Br3 Cl1 Cs1 H2 Rb1 (#5)
functional: PET-OMat-S (machine-learned potential)
shear modulus (Hill average): 4.45 GPa
Young's modulus (Hill average): 11.53 GPa
highest zone-centre vibration of the computed cell: 1325 cm⁻¹
energy of mixing from CsRbH2Cl4 and CsRbH2Br4 in the I422 structure: -1.744 meV/atom
Poisson's ratio (Hill average): 0.296
longitudinal speed of sound in a polycrystal: 2.251 km/s

Be1 Cd1 S1 Se1 (#156)
functional: PET-OMAD-S (machine-learned potential)
shear modulus (Hill average): 25.18 GPa
Young's modulus (Hill average): 66.60 GPa
elastic constant C11: 83.00 GPa
elastic constant C12: 44.71 GPa
elastic constant C13: 42.49 GPa
elastic constant C33: 156.6 GPa